monoclinic NbWTi4Si2C8 (Pm)
functional: r²SCAN
density of electronic states g(E) within roughly 0.4 eV on either side of the Fermi level: 0.297 states/eV per atom

monoclinic NbSi2C3 (Cm)
functional: TM
density of electronic states g(E) within roughly 0.4 eV on either side of the Fermi level: 0.376 states/eV per atom

tetragonal SrAuZn3 (I4mm)
functional: GGA-PBEsol
remark: without LO-TO splitting
highest-frequency Γ mode without LO–TO splitting: 175 cm-1

rhombohedral ordered Hg0.2Zn0.8Se0.2Te0.8 (R3m), point defect Sb_Hg, 1-in-4 replacement
functional: DFT-LDA
remark: doubtful: it includes the strain energy of another functional's geometry
substitution energy: 1.67 eV

monoclinic ordered ZrSe0.5Te1.5 (Pm), free-standing 2D crystal, thickness of 2 layers
functional: rev-vdW-DF2
workfunction: 5.10 eV

hexagonal CaCuBi(10-10) surface (P-62m), 6.2 Å thick layer
functional: r²SCAN
specific surface energy: 0.81 J/m2

triclinic ordered GeS0.375Se0.125Te0.5 (P1), neutral point defect V_Te (site 3 of 4), 32-atom cell, μi = μi(pure element)
functional: rev-vdW-DF2
remark: doubtful: it includes the strain energy of another functional's geometry
formation energy E_f: 1.73 eV

tetragonal hafnium monosulfide (HfS) (I4_1md), (110) slab, 3.6 Å thick layer
functional: r²SCAN+D3(BJ)
workfunction: 3.13 eV

CsCl-type AgCd(110) surface, 14.1 Å thick layer
functional: GGA-PBEsol
calculated bandgap energy: 0.00 eV
experiment: bulk AgCd (Pm-3m): band gap = 0 eV (metallic, no gap)

monoclinic Ca2CdAuZn4 (Pm)
functional: r²SCAN
average volume per atom: 20.1 Å³/atom

ZrGa2-type TiAl2, point defect Fe_Al (site 3 of 3), 1-in-24 replacement
functional: r²SCAN
a: 3.906 angstrom
lattice parameter b: 12.06 angstrom
unit-cell edge length c: 3.973 angstrom
average distance from the impurity site to the 12 nearest atoms: 2.776 angstrom
relative change in volume per atom: -0.636 %

V2Pt2SSe7 (Pm), neutral Se vacancy (site 1 of 7), 24-atom cell, from the pure elements
functional: rVV10
formation energy E_f: 1.13 eV

L21 ZrCo2Al(110) surface, 10.6 Å thick layer
functional: HSE12s
remark: doubtful: it includes the strain energy of another functional's geometry
specific surface energy: 2.12 J/m2

tetragonal Ni3Fe (P4/nmm)
functional: BLYP
net magnetization: 1.09 μB/atom
experiment: Fe0.25Ni0.75 (Pm-3m): saturation moment per atom = 1.22 μB (single crystal, 300 K, atomically ordered, volume magnetization)

SrCa5O6 (C2/m)
functional: MACE-MPA-0 (machine-learned potential)
remark: without LO-TO splitting
highest-frequency Γ mode without LO–TO splitting: 451 cm-1

hexagonal Nb2CN (P-6m2), point defect Si_C, 1-in-8 replacement
functional: r²SCAN
density of electronic states g(E) within roughly 0.4 eV on either side of the Fermi level: 0.392 states/eV per atom

rhombohedral Ba2ZnAl(11-20) surface (R3m), 8.9 Å thick layer
functional: HSE
density of electronic states g(E) within roughly 0.2 eV on either side of the Fermi level: 0.903 states/eV per atom

CuSn4 (P4/nbm)
functional: HSE
calculated bandgap energy: 0.00 eV

hexagonal Hf6PtAl2 (P-62m), point defect Cd_Al, 1-in-6 replacement
functional: HSE
substitution energy: 1.42 eV

CdZnI4 (P-4m2), Br substituting for I (next to 2 Cd), 1 in 16
functional: rVV10
substitution energy: -0.25 eV

monoclinic Ba2Zr3O8 (C2/m)
functional: OFR2
remark: doubtful
hole eff. mass (directional harmonic avg.): 2.819 m_e

TaPt2 (I4/mmm), Al substituting for Pt, 1 in 18
functional: HSE
density of electronic states g(E) within roughly 0.4 eV on either side of the Fermi level: 0.274 states/eV per atom

Zr5Pb3Te (P63/mcm), neutral Zr vacancy (8-fold site), 36-atom cell
functional: r²SCAN+SOC
density of electronic states g(E) within roughly 0.4 eV on either side of the Fermi level: 0.560 states/eV per atom

orthorhombic europium(II) hydride (EuH2) (Pnma), (001) slab, 13.8 Å thick layer
functional: HSE
largest atomic spin magnetic moment: 6.714 μ_B

monoclinic Au6Ag2In(100) surface (C2/m), 8.7 Å thick layer
functional: r²SCAN
workfunction: 4.69 eV

Zr2Pt3NiSi4 (P-4m2), neutral Pt vacancy (5-fold site), 40-atom cell
functional: SOGGA
density of electronic states g(E) within roughly 0.4 eV on either side of the Fermi level: 0.468 states/eV per atom

rhombohedral CaCu3S3 (R-3), neutral point defect S_i, 28-atom cell, μi = μi(pure element)
functional: GGA-PBEsol
formation energy E_f: 1.20 eV

trigonal ordered Ba0.5Sr0.5(10-10) surface (P-3m1), 14.7 Å thick layer
functional: r²SCAN
workfunction: 2.37 eV

CdHgZn2S4 (I-4), neutral Hg-on-Cd antisite, 32-atom cell
functional: r²SCAN
calculated largest gap near EF: 1.311 eV
calculated highest occupied to lowest unoccupied eigenvalue gap: 1.311 eV

AlB2-type NbB2 (P6/mmm)
functional: AM05
density of electronic states g(E) within roughly 0.4 eV on either side of the Fermi level: 0.330 states/eV per atom

tetragonal ScPd5Zn4(101) surface (P4/mmm), 9.3 Å thick layer
functional: GGA-PBEsol
remark: doubtful
density of electronic states g(E) within roughly 0.2 eV on either side of the Fermi level: 0.364 states/eV per atom

trigonal LuPtSn (P31m)
functional: r²SCAN
density of electronic states g(E) within roughly 0.4 eV on either side of the Fermi level: 0.331 states/eV per atom